{"compound": "InNiRh2B", "space_group": "No. 123", "system": "neutral indium monovacancy (VIn), 30-atom supercell, referenced to the pure elements", "method": "TM", "remark": "doubtful: it includes the strain energy of another functional's geometry", "defect formation enthalpy ΔHf [eV]": 4.50}
{"compound": "NbTa6", "space_group": "No. 148", "system": "neutral niobium monovacancy (VNb), 35-site supercell, μ_Ta at the Ta-rich limit", "method": "DFT-PBEsol", "defect formation enthalpy ΔHf [eV]": 3.16}
{"compound": "AlInAsSb", "space_group": "No. 156", "system": "neutral arsenic-on-indium antisite defect (AsIn), 36-atom supercell, referenced to the pure elements", "method": "DFT-HSE06", "remark": "doubtful: it includes the strain energy of another functional's geometry", "defect formation enthalpy ΔHf [eV]": 1.96}
{"compound": "HfSe3", "system": "neutral hafnium monovacancy (VHf) in a sheet, 32-site supercell, μ_Hf at the Hf-rich limit", "method": "r2SCAN+SOC", "remark": "doubtful: it includes the strain energy of another functional's geometry", "defect formation enthalpy ΔHf [eV]": 7.06}